DFT results

optB88-vdW//rev-vdW-DF2 gives the dissociation of adsorbed HCOO into adsorbed HCO and O on Cu(111) (remark: the same calculation in rev-vdW-DF2 missed its lab check) an activation barrier from the adsorbed reactant of 1.99 eV.
r²SCAN+rVV10//rev-vdW-DF2 predicts that the surface reaction Mo(OH)Cl4_ads → MoCl4_ads + OH_ads over Mo(110) (remark: the same calculation in rev-vdW-DF2 missed its lab check) has an activation barrier from the adsorbed reactant of 0.30 eV.
rev-vdW-DF2 gives the dissociation of adsorbed PF2O into adsorbed PFO and F on Ru(0001) (remark: this method missed its lab check) an activation barrier from the adsorbed reactant of 0.86 eV.
RPBE//rev-vdW-DF2 predicts that the reaction C2H2* → 2 CH* on Ir(111) precovered with 7.8 CH per nm² (1.03 nm² cell) (remark: the barrier may be too high, as the path starts above the reactants' lowest state) has an activation barrier from the adsorbed reactant of 1.25 eV and a reverse activation barrier from the separately adsorbed products of 1.34 eV.
optB88-vdW//rev-vdW-DF2 predicts that the AlH2(CH2CHCH2)* fragmentation step giving AlH2* + CH2CHCH2* on a RhAl(110) slab with an Al/Rh mixed termination (remark: the same calculation in rev-vdW-DF2 missed its lab check) has an activation barrier from the adsorbed reactant of 0.39 eV and an energy of the transition state relative to the gas-phase reactant of -2.69 eV.
optB88-vdW//rev-vdW-DF2 gives the bond scission of adsorbed SiBr3CH3 that gives SiBr3* and CH3* on Si-terminated C54-type TiSi2(111) (remark: the same calculation in rev-vdW-DF2 missed its lab check) an activation barrier from the adsorbed reactant of 1.95 eV and an energy of the transition state relative to the gas-phase reactant of 1.35 eV.
optB88-vdW//rev-vdW-DF2 predicts that the dissociation of adsorbed CH2C into adsorbed CHC and H on Rh(111) (remark: the same calculation in rev-vdW-DF2 missed its lab check) has an activation barrier from the adsorbed reactant of 1.34 eV.
optB88-vdW//rev-vdW-DF2 predicts that the reaction CO2* → CO* + O* on Si-terminated CoSi2(111) precovered with 3.6 CO per nm² (1.12 nm² cell) (remark: the same calculation in rev-vdW-DF2 missed its lab check on clean surfaces' barriers) has an activation barrier from the adsorbed reactant of 0.70 eV, a reverse activation barrier from the separately adsorbed products of 0.21 eV and an energy of the transition state less that on the clean surface, both relative to the gas of -0.18 eV.